We ran PBEsol on InGaNAs in P3m1, No. 156 (+2.4% uniaxial strain parallel to [0001]) and found that its lattice constant a is 3.731 Å, its lattice constant c is 6.336 Å, its density is 5.944 g/cm³, its mean distance to the nearest neighbour is 2.140 Å, its shortest distance from N to its first shell of neighbours is 1.958 Å and its longest distance from N to its first shell of neighbours is 1.958 Å.

When Sr₂GaAl₂Ge in Pmm2, No. 25 (under biaxial strain of +0.75% in the (100) plane) is calculated with PBEsol, the lattice constant a is 4.334 Å, the lattice constant b is 4.738 Å, the lattice constant c is 7.565 Å, the density is 3.972 g/cm³, the mean distance to the nearest neighbour is 2.815 Å and the shortest distance from Al to its first shell of neighbours is 2.490 Å.